DFT (LDA) run on PtAuCuAl (space group Pmmm, no. 47), under 9 GPa pressure finished: electronic density of states near the Fermi level (within about 0.2 eV) = 0.352 states/eV per atom
PET-OMAD-S (machine-learned potential) run on Ge2InSbTe5 (space group R3m, no. 160) (remark: doubtful: it includes the strain energy of another functional's geometry) finished: formation energy from the elements = -0.1 eV per atom
DFT (LDA) run on AuRuC2O6 (space group R-3, no. 148) finished: calculated energy band gap = 0.0 eV
DFT-r2SCAN run on AlGaO3 (space group R3c), +3.6% biaxial strain in the (0001) plane finished: directionally averaged hole effective mass (harmonic mean) = 0.941 m₀, strain energy = 38.13 meV per atom, mean in-plane stress σ∥ (positive = tensile) = 17.87 GPa
DFT (LDA) run on MnPtGa2 (space group Fm-3m, no. 225), keeping the MnCoGa2 lattice finished: average Fermi velocity = 5.212 10⁵ m/s, largest local magnetic moment (spin contribution) = 0.000 μ_B
revPBE+D3(BJ) run on Mg5Cd2O7 (space group I4/mmm, no. 139) finished: calculated energy band gap = 1.3 eV
PBE+D4 run on Ga4TeSe3 (space group P3m1, no. 156), [1-100] axis strained uniaxially by -1.5% finished: calculated energy band gap = 0.5 eV
PET-OMat-S+D3(BJ) (machine-learned potential) run on Mg4SSeTe2 (space group P-42m, no. 111) finished: incompressibility = 46 GPa
DFT-PBE run on Co3NiSi4 (space group P21, no. 4), (100) biaxial strain, ε = +3% finished: maximum first-shell bond length around cobalt = 2.844 Å, ε⊥ (normal to the (100) plane) = -2.295 %
MS2 run on WNBr, atomically thin sheet finished: electronic density of states near the Fermi level (within about 0.2 eV) = 0.541 states/eV per atom
SevenNet-l3i5+D3(BJ) (machine-learned potential) run on In3AlP2Sb2 (space group R3m) finished: V/N = 28 Å³ per atom
DFT-PBEsol run on NaCr2S4 (space group P2/m) finished: magnetic moment = 0.7 Bohr magnetons per atom